Simulation summary

When a two-dimensional crystal of rhombohedral BiSbBr6 in R3, no. 146 (1-layer slab) is calculated with PBE+D3(BJ), the electron affinity (EA) is 4.19 eV.

When a sheet of Ga2TeSe in R3m (1 layer) is calculated with LDA (remark: doubtful), the electron affinity (EA) is 4.15 eV.

We ran PBE+SOC on a two-dimensional crystal of trigonal WSSe in P3m1, no. 156 (1-layer slab) (remark: doubtful) and found that its electron affinity (EA) is 4.14 eV.

We ran TPSS on a (001)-oriented film of ScN (approx. thickness 9 Å, Al instead of the outermost Sc) and found that its electron affinity (EA) is 4.80 eV.

We ran r2SCAN on the (111) surface of cubic SrF2 in Fm-3m, no. 225 (film 6.6 angstroms in thickness) and found that its electron affinity (EA) is 0.90 eV.

When the (001) surface of tetragonal Li4NH in I4_1/a, no. 88 (film 9.8 angstroms in thickness) is calculated with r2SCAN, the electron affinity (EA) is 1.23 eV.

When the (10-10) surface of wurtzite CdSe in P63mc (3.7 Å film) is calculated with PBEsol, the electron affinity (EA) is 3.89 eV. Experimentally, CdSe (hexagonal, P63mc) has an electron affinity of 4.95 eV.

When a two-dimensional crystal of orthorhombic As (2L) is calculated with r2SCAN, the electron affinity (EA) is 4.11 eV.

When the (110) surface of ZrPtSi in F-43m (10.7 Å film) is calculated with PBEsol, the electron affinity (EA) is 3.79 eV.

When the (10-10) surface of w-AlN (film 13.5 angstroms in thickness) is calculated with rVV10, the electron affinity (EA) is 3.19 eV. In experiments on AlN (wurtzite, P63mc), the electron affinity is 1.9 eV (298 K).

We ran LDA on the (010) surface of monoclinic ordered ZnS0.75Se0.25 in Cm, no. 8 (film 7.8 angstroms in thickness) and found that its electron affinity (EA) is 3.84 eV.

When the (10-10) surface of InGaAlAs3 in P63mc (10.6 Å film) is calculated with PBEsol+D3(BJ), the electron affinity (EA) is 4.05 eV.

When the (0001) surface of SnO2 in P3121 (10.4 Å film) is calculated with PBEsol, the electron affinity (EA) is 5.60 eV. In the lab, SnO2 (P42/mnm) shows an electron affinity of 4.9 eV.

We ran PBEsol on the (11-20) surface of trigonal LiNbO3 (film 7.6 angstroms in thickness) and found that its electron affinity (EA) is 4.39 eV. Experimentally, LiNbO3 (R3c) has an electron affinity of 1.5 eV.

We ran HSE06 on the (010) surface of monoclinic ordered Mg0.5Cd0.25Zn0.25O in Cm, no. 8 (film 5.1 angstroms in thickness) and found that its electron affinity (EA) is 3.41 eV.

When a two-dimensional crystal of WS2 is calculated with LDA, the electron affinity (EA) is 3.94 eV.

We ran r2SCAN on the (110) surface of galena (PbS) in Fm-3m (4.2 Å film) and found that its electron affinity (EA) is 2.95 eV. In the lab, PbS (Fm-3m) shows an electron affinity of 4.6 eV (300 K).

We ran SCAN on a two-dimensional crystal of ordered GeTe0.25Se0.75 and found that its electron affinity (EA) is 3.45 eV.

We ran PBE on the (010) surface of orthorhombic BaAl2Si2 in Pnma, no. 62 (film 8.5 angstroms in thickness) and found that its electron affinity (EA) is 3.23 eV.

We ran PBE on a two-dimensional crystal of Bi2S3 and found that its electron affinity (EA) is 5.37 eV.

We ran PBE+D3 on a two-dimensional crystal of rhombohedral GaS in R-3m, no. 166 (3L) and found that its electron affinity (EA) is 3.57 eV.

When a two-dimensional crystal of Mo3Se2S4 is calculated with PBE, the electron affinity (EA) is 4.10 eV.

We ran rev-vdW-DF2 on the (001) surface of neighborite (NaMgF3) (film 10.7 angstroms in thickness) and found that its electron affinity (EA) is 2.25 eV.

We ran PBE0@PBE on the (100) surface of monoclinic GeSiN2O in P2_1, no. 4 (film 4.8 angstroms in thickness) and found that its electron affinity (EA) is 3.37 eV.

When the (110) surface of chalcopyrite CuInS2 in I-42d, no. 122 (film 3.9 angstroms in thickness) is calculated with PBE, the electron affinity (EA) is 4.05 eV. When CuInS2 (chalcopyrite, I-42d) is measured, the electron affinity is 4.04 eV.

When the (11-20) surface of trigonal Si3GeSn2 in P3m1, no. 156 (6.3 Å film with H-terminated surfaces) is calculated with PBE, the electron affinity (EA) is 3.37 eV.

We ran r2SCAN+D3(BJ) on a two-dimensional crystal of rhombohedral Sb2SeTe2 in R3m, no. 160 (1-layer slab) (remark: doubtful) and found that its electron affinity (EA) is 4.66 eV.

When the (100) surface of monoclinic ordered Ga0.5Al0.5As in C2, no. 5 (film 20.3 angstroms in thickness) is calculated with PBE0@PBE, the electron affinity (EA) is 3.60 eV.

When the (100) surface of LiBeAs in P4/nmm (7.5 Å film) is calculated with AM05, the electron affinity (EA) is 2.79 eV.

When a two-dimensional crystal of tetragonal CuI in P4/nmm, no. 129 (5L) is calculated with PBE+D3(BJ), the electron affinity (EA) is 3.00 eV. In experiments on CuI (F-43m), the electron affinity is 2.1 eV.

We ran r2SCAN+D3(BJ) on a two-dimensional crystal of trigonal GeSSe in P3m1, no. 156 (3L) (remark: doubtful: the smearing may have much effect on the result) and found that its electron affinity (EA) is 6.25 eV.

When a (001)-oriented film of CsCl (ca. 11 Å thick) is calculated with HSE06, the electron affinity (EA) is 0.93 eV.